First-principles data

1. ordered Hf0.5Zr0.5O2 (#115), [001], [110] shear strain component = +3%: HSE06+BSE lowest direct exciton binding energy 0.441 eV, lowest bright exciton energy 5.641 eV, n at 589 nm including e–h interaction 2.305
2. CsH2I (#59): LDA (remark: without LO-TO splitting) top zone-centre optical mode 4271 1/cm
3. ordered Sc0.25Ga0.25Al0.5N (#10): PET-OMAD-S (machine-learned potential) bulk modulus B_0 213 GPa
4. ZrNiAl-type LaPdSn: HSE06 (remark: without LO-TO splitting) top zone-centre optical mode 170 1/cm